DFT results

gas-phase DEA pathway from Co(CO)(NO)(PF₃) to the fragment anion PF₃⁻ and its neutral counterpart Co(CO)(NO) by r2SCAN-D4//ωB97X-D3(BJ) (remark: not checked against measurements) => 0 K thermochemical limit for the reaction 1.83 eV
an NbOI2-type monolayer of NbOBr2, in a form with the cell's two metals shifted opposite ways, on its own relaxed lattice by r²SCAN (remark: not checked against measurements) => energy relative to the polar phase 4.72 meV per 8-atom cell
F on O's site in amorphous InGaZnO4 of low density (4.75 g/cm³) by HSE (remark: a learned potential made the glass; not checked against measurements) => O vacancy filling energy standard deviation across sites (½F₂ as the source, initial charge 0, final charge +1, Fermi energy at the CBM) 0.41 eV
unimolecular decomposition of SeF₆(g) to SeF₅(g) and F(g) by PBE0-D3(BJ)//ωB97X-D3(BJ) (remark: not checked against measurements) => bond dissociation energy (BDE) at 0 K 3.48 eV
isolated neutral Si–Ca atom pair, vs. E_cm, classical scattering on the repulsive part of V(r), lowest state found by scalar-relativistic CCSD(T) (remark: not checked against measurements) => σ_MT(E = 100 eV) 3.36 Å², σ_MT(E = 300 eV) 1.85 Å², σ_MT(E = 1000 eV) 0.791 Å², σ_MT(E = 3000 eV) 0.344 Å²
reaction Al(CH3CH(CH2)CH3)3(g) + CoH(PF3)4(g) → CoAl(s) + 3 CH3C(CH2)CH3(g) + 4 PF3(g) + 2 H2(g) by ωB97M(2) with measured sublimation enthalpies and rev-vdW-DF2's formation energy of the solid (remark: the same calculation in ωB97M-V missed its lab check) => ΔH_298K for the reaction 4.92 eV
the gas-phase reaction GaMe2(OMe) → GaMe2 + OMe by a collision-limit estimate on CCSD(T)//PBE0-D3(BJ) (remark: not checked against measurements) => log10 of an upper bound on the high-pressure rate constant in s⁻¹ at 200 °C -26.5, log10 of an upper bound on the high-pressure rate constant in s⁻¹ at 300 °C -18.6, log10 of an upper bound on the high-pressure rate constant in s⁻¹ at 400 °C -13.1
TiSi2 in Fddd, (111) surface, outer planes as cut: Si/Si/Ti/Ti at depths of 0.0/0.9/1.3/2.2 Å, axes: 4.8 × 8.3 × 8.5 Å by RPBE//rev-vdW-DF2 (remark: not checked against measurements) => work function φ 4.39 eV [measured: TiSi2 (Fddd): work function = 3.95 eV]
O vacancy near the a-Al₂O₃/monolayer-WSe₂ interface, 1.7 Å into the amorphous Al2O3 from interface 1, total charge +1, reaction: H in the O vacancy → the vacancy + H on a nearby anion by r2SCAN+rVV10 + harmonic transition-state theory (remark: one path at one site in one model; may include a change elsewhere in the stack; only H's modes are counted; no tunnelling; not checked against measurements) => forward H/D kinetic isotope effect at 125 °C 2.3, forward H/D kinetic isotope effect at 400 °C 1.7, factor by which the reverse reaction is faster with hydrogen than with deuterium at 125 °C 4.4, factor by which the reverse reaction is faster with hydrogen than with deuterium at 400 °C 2.4
rearranged, fluorinated (101̄0) surface of wurtzite ZnO with fluorine on it, after exchange of 4.5 oxygen atoms per square nanometer for 2 F each, cell area 1.34 nm² by r2SCAN+rVV10 (remark: a rebuilt layer, which a real surface needn't reach) => HOMO level of the slab's upper half relative to vacuum -7.54 eV, conduction band minimum of the slab's upper half relative to vacuum -5.47 eV
hydrogen-free silicon oxycarbide glass with 9 atomic percent carbon (simulated as Si₄₂C₁₀O₆₄), one HF molecule, lowest-energy site in one cell, centered 2.59 Å from the nearest atom of the pristine glass, shortest contact H–O 1.68 Å by rev-vdW-DF2 on r2SCAN+rVV10 geometries (remark: not checked against measurements; the glass is a bond-switching model; for the intact gas, which may also react with the glass) => E_sol (vs. free gas, < 0 if bound) -0.49 eV
bare Rh(111) slab, Cl atom (bonded to 3 Rh of the surface) of reacted NbCl5 (split into Cl4Nb (on Rh) and Cl (on Rh)), adsorbed at an areal density of 1.01/nm² by RPBE ΔSCF on r2SCAN+rVV10 geometries (remark: its lab check passed, but had no case like this; other products may be lower) => BE(Cl 2p3/2) relative to the Fermi edge with single-line experimental calibration 198.66 eV